DFT results

| formula | system | functional | Si-Sb bond distance (bond to the leaving group) [Å] | silicon–fluorine distance in the new bond [Å] | angle subtended at the central atom by the added group and the leaving group [degrees] |
|---|---|---|---|---|---|
| first intermediate in the aqueous cleavage of the Si-Sb bond of SiH2(OH)-SbH2 (a cluster model of antimony-doped silicon) by HF | 3 further explicit waters, etchant at 1 mol/L, associative path; at this point: adduct | B3LYP-D4/C-PCM | 2.821 | 1.752 | 176 |